With rVV10, we obtain for MgZnPb$_{2}$Br$_{8}$ in C2/m an energy of formation of -1.27 eV/atom. Calculations on MgCdZnSe$_{3}$ in P1 with vdW-DF2 yield an energy of formation of -0.93 eV/atom. With r2SCAN, we obtain for Sc$_{2}$ZrNbGe$_{2}$ in P-4m2 an energy of formation of -0.74 eV/atom. Calculations on Ta$_{6}$VCr$_{2}$Co$_{3}$ in Immm with r2SCAN (remark: doubtful) yield an energy of formation of -0.07 eV/atom. With r2SCAN+SOC, we obtain for ZrOsSn in P-62m (remark: doubtful: it includes the strain energy of another functional's geometry) an energy of formation of -0.29 eV/atom. With r2SCAN+D3(BJ), we obtain for Zn$_{5}$S$_{2}$Se$_{2}$Te in I-4m2 an energy of formation of -0.82 eV/atom. Calculations on CaAg$_{2}$S$_{2}$ in P-3m1 with PET-MAD-S 1.6 (machine-learned potential) yield an energy of formation of -1.06 eV/atom. Calculations on MgGa$_{2}$Te$_{4}$ in P-42m with LAK (remark: doubtful: it includes the strain energy of another functional's geometry) yield an energy of formation of -0.56 eV/atom.